Calculated properties

dissociation of adsorbed CH3CH(CH3)OH into CH3CH(CH3)O* and H* on Ru(0001) bearing 1.3 1,5-cyclooctadiene per nm², 1.59 nm² cell, cod: 1,5-cyclooctadiene
functional: harmonic transition-state theory on r2SCAN+rVV10//rev-vdW-DF2
remark: the same calculation in rev-vdW-DF2 missed its lab check on clean surfaces' barriers; may be too fast, as any rise to the separated fragments isn't counted
log10 of the forward rate constant in s⁻¹ (200 °C): 8.8
log10 of the forward rate constant in s⁻¹ (300 °C): 9.5
log10 of the forward rate constant in s⁻¹ (400 °C): 10.1

the aqueous oxidation of the Ge-H bond of Ge(SiH3)3-H (a cluster model of SiGe) by H2O2 with F⁻, 3 further explicit waters, etchant at 1 mol/L, its parts already together, one-step oxidation
functional: PBE0-D3(BJ)/SMD//B3LYP-D4
remark: this method missed its lab check; B3LYP-D4 and ωB97M-V disagree, so the saddle may be misplaced; ωB97M-V's barriers for Ge and SiGe are far above those from measured etch rates
Gibbs energy barrier at 25 °C (largest rise from the reactants or any minimum reached first): 125.4 kJ/mol
log10 of the Eyring rate per bond in s⁻¹ (25 °C, 1 mol/L of preassociated etchant): -9.2

ordered Hf0.5Zr0.5O2 (space group No. 7), H–La defect pair (H(i)–La(Zr)), polar orthorhombic phase, Hf and Zr in alternate (001) planes, charge +1, spin 1/2, about C1 symmetry, nucleus: O with 1 O at 2.07 Å, 2 Hf at 2.19 to 2.34 Å and 2 Zr at 2.22 to 2.26 Å, 2.07 Å from the atom with the most spin
functional: r2SCAN on HSE06 geometries
remark: a lower, rearranged state exists; in a test radical the isotropic part was over 25% off the all-electron value
isotropic ¹⁷O hyperfine coupling a: -88.3 MHz
axial ¹⁷O hyperfine coupling b (A∥ = a + 2b): -63.3 MHz

clean rutile SnO2(110) surface, ligand transfer O* + Hacnac → O-H* + acnac* (acnac = 4-iminopent-2-en-2-olate), which hands acnac to a top Sn atom (originally bonded to 5 O), surface area of 1.29 nm² per cell
functional: transition-state theory on HSE06-D3(BJ)//r2SCAN+rVV10
remark: not checked against measurements; sensitive to the slab's thickness
log10 of the rate constant of crossing the barrier in s⁻¹ (from the adsorbed state, 150 °C): 10.9
log10 of the rate constant of crossing the barrier in s⁻¹ (from the adsorbed state, 250 °C): 11.3
log10 of the rate constant of crossing the barrier in s⁻¹ (from the adsorbed state, 350 °C): 11.5

reaction CH3OH* → CH3* + OH* on Mo(110) precovered with 1.1 PhMe per nm², in-plane cell area 1.75 nm²
functional: r2SCAN+rVV10//rev-vdW-DF2
remark: the same calculation in rev-vdW-DF2 missed its lab check on clean surfaces' barriers
activation barrier from the adsorbed reactant: 0.90 eV
reverse activation barrier from the separately adsorbed products: 3.09 eV

amorphous In-Ga-Zn oxide (In:Ga:Zn = 2:2:1), O atom (neighbours Ga at 1.84 Å (which has 4 O), Ga at 1.88 Å (4 O), In at 2.14 Å (6 O)), defect-free, quenched sample 8, 1 eV broadening, energy scale calibrated to ZnO's measured peak
functional: r2SCAN with half a core hole
remark: such values missed their lab check; a learned potential made the glass
onset of the O K-edge absorption (where the cross-section reaches 0.25 Mb): 532.11 eV
centroid of the O K-edge absorption (over 528 to 548 eV): 538.85 eV
peak energy of the O K-edge absorption (1st of 2 peaks): 535.9 eV
peak energy of the O K-edge absorption (2nd of 2 peaks): 538.2 eV

hexagonal NbSi2 (space group No. 180), interstitial In diffusion
functional: r²SCAN
Bader charge of In (at the transition state): -0.24 e
magnetic moment of In (at the transition state): 0 μB
relaxation volume (at the transition state): 29.0 Å³
shortest In-Si distance (at the transition state): 2.39 Å
shortest In-Nb distance (at the transition state): 2.63 Å

the aqueous cleavage of the Ti-O bond of Ti(OSiH3)2(OH)-OSiH3 (a cluster model of a silicate of Ti) by F⁻, 3 further explicit waters, etchant at 1 mol/L, a path on which the metal first binds the new group
functional: r2SCAN-D4/SMD//B3LYP-D4
remark: this method missed its lab check; includes the metal's uptake of water; the metal may hold too few waters; forms with a further bridge, which can be much lower, were left out
Gibbs energy of the reactant complex relative to the separated reactants (25 °C): 8.5 kJ/mol
Gibbs energy of the first transition state relative to the separated reactants (Ti-F forms, 25 °C): 19.7 kJ/mol
Gibbs energy of the first intermediate relative to the separated reactants (with the bond whole and a new group other than water on the metal, 25 °C): -15.8 kJ/mol
Gibbs energy of the second transition state relative to the separated reactants (H transfer, 25 °C): 18.1 kJ/mol
Gibbs energy of the second intermediate relative to the separated reactants (with the bond whole and a new group other than water on the metal, 25 °C): 12.7 kJ/mol
Gibbs energy of the product complex relative to the separated reactants (25 °C): 5.0 kJ/mol

alpha-Al2O3 (space group R-3c), Au on Al's site, charge +1, spin 1/2, about C1 symmetry, nucleus: Au with 6 O at 1.97 to 2.16 Å, part of the defect and with the most spin
functional: r2SCAN on HSE06 geometries
net spin on the atom (in its Voronoi cell): 0.404 electrons

third saddle point along the reaction path for Zr–O bond rupture by HF in water-solvated Zr(OH)3-OZr(OH)3 (cluster model for ZrO2), no further explicit waters, etchant at 1 mol/L, a path on which the metal first binds the new group; at this point: Zr-O breaks
functional: ωB97M-V/SMD//B3LYP-D4
Zr-O Wiberg bond order (bond to the leaving group): 0.03
intrinsic atomic orbital charge on the central Zr: 1.86 e
intrinsic atomic orbital charge on the leaving O: -0.84 e

RuTi (space group Pm-3m), Mn migration by the vacancy mechanism, on Ru's site, paired with a vacancy of Ru
functional: RPBE on r2SCAN geometries
remark: not checked against measurements
solute-vacancy binding energy (positive if they attract): -0.04 eV

β-Si3N4(0001) with surface densities of 6.0 nm⁻² for NH2 and 6.0 nm⁻² for NH, band of the rock of NH2 bonded to Si (mixed with the motion of the slab's own bonds; 7 modes per cell) at the reacting site before the step N-H* + HfI4 → N-HfI3* + HI, in-plane cell area of 1.5 nm²
functional: GGA-PBEsol
remark: not checked against measurements; rough, from few k-points
infrared intensity (per cell, summed over both in-plane directions): 1300 km/mol